First-principles data

Task: estimate the r²SCAN result for the (010) face of Pd-Ga compound Pd7Ga3 (C2/m, No. 12) (8.2 Å thick film).
Answer: DOS near E_F (about ±0.2 eV) 0.400 states/eV per atom

Q: What does GGA-PBEsol give for the (10-10) face of scandium hafnium silicide (ScHfSi) (P63/mmc, No. 194) (8.1 Å thick film)?
A: The DOS near E_F (about ±0.2 eV) is 1.067 states/eV per atom.

Task: estimate the GGA-PBE result for CsCl-type cobalt aluminide(110) surface (12.1 Å thick film).
Answer: DOS near E_F (about ±0.2 eV) 0.540 states/eV per atom

Task: estimate the GGA-PBEsol result for ordered Nb0.5Ta0.5Mo(110) surface (Fm-3m, No. 225) (9.0 Å thick film).
Answer: DOS near E_F (about ±0.2 eV) 0.916 states/eV per atom

Task: estimate the RPBE result for a slab cut parallel to the (100) plane of MnAlGe (manganese aluminum germanide) (≈8 Å thick, Mn → Hf substitution at the outermost Mn sites).
Answer: DOS near E_F (about ±0.2 eV) 0.376 states/eV per atom, spin polarisation near the Fermi level -27.42 % and maximum atom-resolved spin moment 2.496 μB

Q: What does vdW-DF-C09 give for the (100) face of lanthanum cobalt silicide (LaCoSi) (P4/nmm, No. 129) (8.1 Å thick film)?
A: The DOS near E_F (about ±0.2 eV) is 0.604 states/eV per atom and the maximum atom-resolved spin moment is 0.001 μB.

Task: estimate the GGA-PBE result for the (100) surface of CoNiGeSi (P21) (13.7 Å film).
Answer: DOS near E_F (about ±0.2 eV) 0.547 states/eV per atom

Q: What does r²SCAN give for ordered ZrSi0.5Ge0.5(010) surface (Pmn21, No. 31) (14.0 Å thick film)?
A: The DOS near E_F (about ±0.2 eV) is 0.449 states/eV per atom.

Q: What does GGA-PBEsol give for Ti (titanium) (Fm-3m, No. 225)?
A: The DOS near E_F (about ±0.2 eV) is 1.646 states/eV per atom and the mean magnitude of the group velocity on the Fermi surface is 3.562 10⁵ m/s.

Task: estimate the GGA-PBEsol result for the (110) surface of CoPd2Ni2 (I4mm) (3.7 Å film).
Answer: DOS near E_F (about ±0.2 eV) 1.510 states/eV per atom, spin polarisation near the Fermi level -79.31 % and maximum atom-resolved spin moment 2.039 μB

Q: What does DFT-LDA give for the (11-20) surface of NaMoO2 (R-3m) (4.2 Å film)?
A: The DOS near E_F (about ±0.2 eV) is 0.572 states/eV per atom.

Task: estimate the GGA-PBE result for a slab cut parallel to the (010) plane of iron nickel boride (FeNiB) (film thickness ca. 8 Å, Miller indices {100} in the underlying tetragonal lattice, Mn substitution at the outermost Fe positions).
Answer: DOS near E_F (about ±0.2 eV) 0.564 states/eV per atom, spin polarisation near the Fermi level -43.77 % and maximum atom-resolved spin moment 3.938 μB

Task: estimate the DFT-LDA result for the (001) face of vanadium dioxide(R) (7.0 Å thick film).
Answer: DOS near E_F (about ±0.2 eV) 0.632 states/eV per atom, spin polarisation near the Fermi level 21.81 % and maximum atom-resolved spin moment 0.432 μB

Q: What does GGA-PBEsol give for HfZrCO(11-20) surface (R3m, No. 160) (8.1 Å thick film)?
A: The DOS near E_F (about ±0.2 eV) is 0.522 states/eV per atom.

Task: estimate the r2SCAN+SOC result for the (001) face of Hf-Zr-Mo-Pb compound Hf2ZrMoPb2 (Immm, No. 71) (22.7 Å thick film).
Answer: DOS near E_F (about ±0.2 eV) 0.447 states/eV per atom

Q: What does GGA-PBEsol give for the Rh-Cu compound RhCu (P-6m2, No. 187)?
A: The DOS near E_F (about ±0.2 eV) is 1.402 states/eV per atom and the mean magnitude of the group velocity on the Fermi surface is 2.814 10⁵ m/s.